Task: estimate the PBEsol on r2SCAN geometries result for interstitial H (1.8 Å into the orthorhombic Hf0.5Zr0.5O2 from the electrode's outer plane that the polarization points away from; nearest its centre are H at 0.0 Å, Ti at 1.8 Å and Hf at 2.0 Å) in a stack of orthorhombic-phase Hf$_{0.5}$Zr$_{0.5}$O$_2$ with TiN(111) top and bottom electrodes (remark: atoms' shifts narrowly missed their lab check; one small model of the interface; the stack's own moments are left out).
Answer: initial-state Ti 2p binding-energy shift caused by the defect (one atom 1.8 Å from the defect's centre) 0.03 eV, initial-state Hf 4f binding-energy shift caused by the defect (one atom 2.0 Å from the defect's centre) -0.15 eV, initial-state O 1s binding-energy shift caused by the defect (one atom 2.2 Å from the defect's centre) -0.03 eV, initial-state Hf 4f binding-energy shift caused by the defect (one atom 2.2 Å from the defect's centre) -0.05 eV, initial-state O 1s binding-energy shift caused by the defect (one atom 2.5 Å from the defect's centre) -0.05 eV and initial-state O 1s binding-energy shift caused by the defect (one atom 2.6 Å from the defect's centre) -0.16 eV